Within r2SCAN meta-GGA, LuScV2O8 (I-4m2) is found to have a hole mass (harmonic mean over directions) of 5.305 m_e, a highest zone-centre vibration of the computed cell of 940.2 cm⁻¹ and an energy of mixing from ScVO4 and LuVO4 in the I41/amd structure of 7.581 meV/atom. In2Te5 (C2/m) was studied in r²SCAN+D3(BJ), where its lowest optical phonon at the zone centre (negative if imaginary) equals 32.32 cm⁻¹.